With HSE06, we obtain for a pair made of carbon on the silicon site and a silicon vacancy in beta-silicon carbide (remark: C_Si–v_Si can rearrange into a lower defect) a total magnetisation (charge state 0) of 0 μB and a total magnetisation (charge state -1) of 3 μB.